DFT results

compound & symmetry & method & result \\
\hline
β′-NbRu & - & r2SCAN & density ρ 10.19 g/cm^3; energy above the lowest-energy combination of other phases 94 meV atom⁻¹; cohesive energy E_c 6.58 eV per atom; DOS at E_F 1.14 per eV per atom \\
FeAl₃N₄ & P4̄3m & r2SCAN & largest atomic magnetic moment 3.55 μ_B; magnetisation μ_0M 0.00 T; energy of the lowest non-ferromagnetic order relative to the ferromagnetic state -61 meV per magnetic atom \\